Simulation summary

compound & system & method & remark & result \\
\hline
α-quartz SiO$_2$(0001) with 9.7 geminal OH groups per nm² & etch step (*O)2Si(OH)2 + HCl(g) → (*O)SiCl(OH)2 + *OH (HCl breaking the Si-O back bond), surface area of 1.44 nm² per cell & ωB97M-V//r²SCAN+rVV10 & not checked against measurements & adsorption energy before reaction (negative if bound) -0.26 eV; reaction energy (from the separated reactants to the product) 0.99 eV; reaction energy (from the separated reactants to the product, at the best site found) 0.36 eV \\
Si(111), with one H on each top Si atom & etch step (*Si)SiH2Cl + H2O(g) → *SiH + SiH2Cl(OH)(g) (H2O breaking the last Si-Si back bond), 1.15 nm² cell & HSE06-D3(BJ)//r²SCAN+rVV10 & not checked against measurements & adsorption energy before reaction (negative if bound) -0.19 eV; reaction energy (from the separated reactants to the separated products) -0.40 eV; reaction energy (from the separated reactants to the adsorbed products, before desorption) -0.69 eV; desorption energy of the gaseous product 0.29 eV \\